DFT results

Calculations on Mg3Zn3S2Se2Te2 (C2) with r2SCAN yield an atomic volume of 25 Å³ per atom.
With r2SCAN, we obtain for SrCu2Zn (R-3m) an atomic volume of 21 Å³ per atom.
Calculations on TaV (P4/nmm) (2 + 2 superlattice) with PBEsol yield an atomic volume of 15 Å³ per atom.
With optB88-vdW, we obtain for ZrRhBi (F-43m) (+2% biaxial strain in the (001) plane) an atomic volume of 23 Å³ per atom.